Calculated properties

r2SCAN gives titanium-doped HfO₂ in the polar Pca2_1 phase, Ti on 18.8% of cation sites (stress-free, one quasi-random Hf26Ti6O64 cell, single domain, axis 1 the long one and 3 along the polarization as counted from fluorite) (remark: not checked against measurements) an elastic stiffness coefficient c44 (Voigt notation) of 83 GPa, an elastic stiffness coefficient c55 (Voigt notation) of 50 GPa and an elastic stiffness coefficient c66 (Voigt notation) of 113 GPa.
r2SCAN+rVV10 gives the (110) surface of rock salt (Fm-3m) MgO (with water at a chemical potential of -1.0 eV from a free molecule's energy at 0 K, lowest termination found) (remark: not checked against measurements) a water coverage of 10.1 H2O per nm².
DD-RSH-CAM gives the Hf(Si) defect in Si (remark: not converged with the cell's size; a charge may not be stable) a PL FWHM (300 K, electron capture, initial charge +1) of 0.24 eV.
r2SCAN + Boltzmann transport with a constant relaxation time predicts that ZrBr (R3̄m) (r2SCAN structure) (remark: this method missed its lab check on Hall coefficients for a constant mean free path; without dispersion, so weakly bound layers or chains may lie too far apart; its Fermi surface is small, so slight doping could change this greatly; it has a gap, or nearly one, in some functional, so may be no metal; the mean Hall coefficient's sign depends on the scattering that is assumed; so anisotropic that a polycrystal's value can lie far from the mean; numerically unsure, as it hardly conducts in one direction) has a weak-field ordinary Hall coefficient at 295 K with the magnetic field along the a axis of -32.2 ×10⁻¹⁰ m³/C, a low-field ordinary Hall coefficient RH at 295 K for B ∥ c of 427 ×10⁻¹⁰ m³/C and a direction-averaged ordinary low-field Hall coefficient RH at 295 K (negative for electrons) of 121 ×10⁻¹⁰ m³/C.
PBEsol gives the ledge along [1̄21̄0] on the (101̄0)-oriented surface of Ru (P6₃/mmc) (unreconstructed, terrace ending in a close pair of planes, one layer high, from the vicinal (30-31) surface with terraces 12.7 Å wide, second lowest-energy edge termination in PBEsol, whose least coordinated atom is Ru with 6 neighbours) (remark: such dipoles came out smaller than the few measured ones) a step dipole per period along the edge (positive values lower the work function) of 0.294 D.
HISS gives the Ag(Ga) defect in β-Ga₂O₃ (on the Ga site with 6 O neighbours at a mean 2.00 Å, net spin 2 μB at charge 0 and 1 μB at charge -1) (remark: the host also self-traps holes; such barriers missed their lab check, and real ones can be far lower) a classical barrier for hole capture at charge state -1 (configuration-coordinate diagram) of 0.79 eV and a nonradiative hole capture barrier in the Marcus approximation, charge state -1 before capture of 0.54 eV.
ωB97M-V/SMD//B3LYP-D4 with no outer waters gives aqueous [In(HS)(H2O)5]²⁺ (distorted octahedral, singlet; ligand, in any protonation state: sulfide) a Wiberg bond order from In to HS of 0.88, a minimum In–water Wiberg bond order of 0.28 and a max Wiberg BO for In–aqua bonds of 0.29.
PBE0-D3(BJ)/SMD//B3LYP-D4 with no outer waters gives the aqueous conversion of [Co(C2H2N3)(H2O)5]⁺ (octahedral, quartet, ligand bound by 1 ring N) to [Co(C2H2N3)(H2O)4]⁺ (trigonal bipyramidal, quartet, ligand bound by 1 ring N) (balanced by liquid water; ligand, in any protonation state: 1,2,3-triazole) (remark: not checked against measurements) a standard Gibbs energy change at 25 °C of 8.7 kJ/mol.
rev-vdW-DF2 predicts that 2L MoSe₂ (3R, AbA/BcB) (under a vertical pressure of 1 GPa, sites lettered from the bottom, anions in capitals) (remark: not checked against measurements) has a ΔV (top vacuum − bottom vacuum) of -67.8 mV, an interlayer shear mode frequency in the rigid-layer approximation of 20.9 cm^-1, an out-of-plane rigid-layer mode frequency of 35.3 cm^-1, a VB1–VB2 splitting at K of 75 meV and a change in average atomic-site electrostatic potential from the bottom layer to the top layer of -64.4 mV.
rev-vdW-DF2 gives *CHCHC → *CCHC + *H on CH₃C*-precovered Rh(111), 4.0 CH₃C* nm⁻² (1.01 nm² cell) a d(C–H) at the transition state for the bond being cleaved of 1.65 Å, a rigid-slab imaginary frequency at the first-order saddle point, given as a positive number of 814 cm^-1, a net Bader charge on the adsorbate in the activated complex of -0.63 e and a zero-point energy contribution to the forward activation barrier of -0.15 eV.
r2SCAN molecular dynamics predicts that one impact of a neutral 4 eV Xe atom on bare Pt(111) (incident at 45° from the normal, on a line that passes 0.94 Å from Pt at the top and 1.90 Å from Pt at the top, slab at 0 K) (remark: the total energy wasn't well conserved; the error in the total energy is over a tenth of the energy lost; one trajectory, not a mean) has a kinetic energy of the retained atoms at the end of the 497 fs run of 0.44 eV, a final potential energy gain after 497 fs of 0.55 eV and an energy transferred to the surrounding solid, modelled by damping, over the full 497 fs trajectory of 0.39 eV.
B2GP-PLYP-D3(BJ)//ωB97X-D3(BJ) gives dissociative electron attachment to gas-phase MgCl(OH) yielding Mg(OH)⁻ + Cl (remark: not checked against measurements) a thermochemical threshold at 0 K of 3.67 eV.
HSE06 ΔSCF on r2SCAN geometries predicts that an O atom (neighbours Ga at 1.93 Å (which has 5 O), In at 2.11 Å (6 O), In at 2.18 Å (5 O); 1.87 Å from the defect) at an O vacancy (charge +2; the missing O was bonded to 3 In and 1 Ga; nearest metals Ga at 2.1 Å, In at 2.2 Å, In at 2.6 Å, In at 2.6 Å and Ga at 3.3 Å) in amorphous In-Ga oxide (In:Ga = 2:1) (remark: not checked against measurements; a learned potential made the glass; without the cell's charged background, about 0.2 eV higher per unit of positive charge) has an O 1s XPS binding energy shift vs. the mean over O atoms in the defect-free film of 0.47 eV.
LDA predicts that polar orthorhombic Hf₀.₅Zr₀.₅O₂ (space group 29) with cation-site Ba at 6.25% and compensating O vacancies on 3.12% of the O sublattice (stress-free, one quasi-random Hf15Zr15Ba2O62 cell) has an orientationally averaged static dielectric constant, clamped cell of 23.3, a clamped static relative permittivity along a (long axis) of 21.1, a b-axis static k value at fixed strain of 23.6 and a low-frequency dielectric constant along [001], the polar axis, at constant strain of 25.3.
rev-vdW-DF2 gives the reaction Ti(NH)Cl2* → Ti(NH)Cl* + Cl* on N/Ti-terminated TiN(100) (remark: this method missed its lab check) an energy barrier for the surface reaction from the adsorbed initial state of 1.22 eV.
a collision-limit estimate on r2SCAN-D4//PBE0-D3(BJ) gives the gas-phase reaction BHBr2 → BHBr + Br (remark: not checked against measurements) a log10 of an upper bound on the high-pressure rate constant in s⁻¹ at 200 °C of -29.4, a log10 of an upper bound on the high-pressure rate constant in s⁻¹ at 300 °C of -21.4 and a log10 of an upper bound on the high-pressure rate constant in s⁻¹ at 400 °C of -15.7.
LDA + Kubo-Greenwood on PBEsol geometries gives randomly distributed N interstitials in MoSi₂ (I4/mmm) (12.2 per 100 lattice sites, atoms at rest, averaged over directions) (remark: not checked against measurements; the true value may be far higher, owing to localization; the host has few or slow carriers, so it may be off severalfold; not fully relaxed) a residual electrical resistivity of 635 μΩ-cm and a residual resistivity per unit defect concentration of 52 μΩ cm per % of sites.
optB88-vdW//rev-vdW-DF2 predicts that Pt(CH3)Cp adsorbed on Si-terminated PtSi(011) (axes b < a < c) (remark: the same calculation in rev-vdW-DF2 missed its lab check; the surface itself rearranges) has an energy of formation from Pt(s), CH₄(g) and H₂(g) of 5.49 eV.
ωB97M-V//ωB97X-D3(BJ) gives the gas-phase dissociation CF3COMe⁻ → CH3C(O)CF2 + F⁻ (parent molecule: 1,1,1-trifluoroacetone) (remark: not checked against measurements) an energy of dissociation at 0 K of 1.77 eV.
PBE0-D3(BJ)//ωB97X-D3(BJ) gives the gas-phase dissociative electron attachment e⁻ + PHEt → PEt⁻ + H (remark: not checked against measurements) a thermochemical threshold at 0 K of 2.45 eV.
DD-PBE0 gives Cl on O's site in amorphous In-Zn oxide (In:Zn = 5:1) (at an O site originally bonded to In at 2.10 Å, In at 2.11 Å, In at 2.15 Å, Fermi level at the conduction band minimum, against ½Cl2 and ½O2) (remark: a learned potential made the glass; not checked against measurements; one site in one model; may include the glass's own relaxation; includes a lasting rearrangement of the glass) a defect formation energy, q = -1 of 3.91 eV.
r2SCAN gives a self-supporting film (orientation (111), thickness 2.22 nm) of Ir (Fm3̄m) (10 atomic layers) a g(EF), electronic density of states per atom at the Fermi level of 1.08 states/(eV atom).
PBE0-D3(BJ) predicts that the gas-phase reaction Se(SMe)2 → Se(SMe) + SMe has a Se-S bond distance to the departing ligand in the reactant complex of 2.182 Å, a total Wiberg-Mayer bond order to the leaving ligand of 1.00, a relaxed force constant of the cleaved bond, before cleavage of 211 N/m, a total Bader charge of the departing ligand in the reactant complex of -0.10 e and an electronic dissociation energy to frozen fragments of 224 kJ/mol.
harmonic transition-state theory on RPBE//rev-vdW-DF2 predicts that the elementary step MoO(NH)Cl* → MoO(NH)* + Cl* on β-Mo₂N(001) (Mo/N termination) (remark: the program warned about an electronic state) has a log10(kf/s⁻¹) at 200 °C of 8.9, a log10(kf/s⁻¹) at 300 °C of 9.6, a log10(kf/s⁻¹) at 400 °C of 10.1 and a log10(k_rev/s⁻¹) at 300 °C, per site at unit coverages of 6.1.